First-principles data

Formula, Space group, Case, Functional, Strain normal to the (001) plane [%]
SrTiPt2Ga, I-4m2, -1.5% biaxial strain in the (001) plane, r2SCAN, 1.614